| compound | symmetry | case | theory | work function [eV] |
|---|---|---|---|---|
| TaNi2 | I4/mmm | (110) surface, no spin | PBE | 4.75 |
| SrRh$_2$Ge$_2$ | I4/mmm, No. 139 | (001) surface plane | PBE | 1.76 |
| SrNi$_2$Ge$_2$ | I4/mmm, No. 139 | (103) surface plane, without spin polarization | r2SCAN | 3.52 |
| BaScSi | P4/nmm | (001) surface | PBE | 1.96 |
| AcIr$_3$B$_2$ | C2/m, No. 12 | (001) surface plane | r2SCAN | 1.87 |
| Pt$_3$Zn | P2/m, No. 10 | (001) surface plane | r2SCAN | 5.56 |
| LaCuSi | P6$_3$/mmc, No. 194 | (10$\bar{1}$2) surface plane | r2SCAN | 3.33 |
| Ta$_7$Mo$_2$Bi | P4/nmm, No. 129 | (001) surface plane | r²SCAN+rVV10 | 4.25 |